Calculated properties

SnPt23Al8 in P4/mmm; DFT-PBEsol; density of electronic states g(E) within roughly 0.4 eV on either side of the Fermi level 0.428 states/eV per atom